Computed values

[r2SCAN] MnIr₃Al₄ [Pmmm, orthorhombic], (0 0 1) facet, top layer MnAl, then IrAl: WF = 4.4 eV
[r2SCAN] Zr3Fe2Si3 [Cmcm], (021) surface, ending in ZrFe over Si: WF = 3.7 eV
[HSE06] cubic BAs [F-43m], vacancy of As next to interstitial H (remark: v_As–H_i(0) can rearrange into a lower defect; v_As–H_i can rearrange into a lower defect; v_As(0) can rearrange into a lower defect): complex binding energy (E_F at midgap, positive if bound) = 3.91 eV, complex binding energy (neutral pair from neutral constituents, positive if bound) = 3.91 eV
[r2SCAN+rVV10] Ba₂NiP [Imm2, orthorhombic]: shortest Ni–P bond length = 2.16 Å, shortest Ba–Ni bond length = 3.07 Å, shortest Ba–P bond length = 3.13 Å
[r2SCAN] GdAuSn [P6₃mc, hexagonal], (0001) facet, top layer half a plane of Gd, then Sn: WF = 2.8 eV
[HSE06] Ca3Bi2Te6 [R-3m]: calculated E_g (1L) = 1.93 eV
[r2SCAN] BaCaGa₄O₈ [Imm2, orthorhombic], neutral V_Ca center, Ca-rich conditions: formation enthalpy = 10.5 eV
[HSE06] SnGe₃O₈ [Immm, orthorhombic], Sb_Sn center (remark: further charges may be stable): (1+/0) thermodynamic transition level above the valence band edge = 3.28 eV, (1+/0) thermodynamic transition level below the conduction band edge = 0.02 eV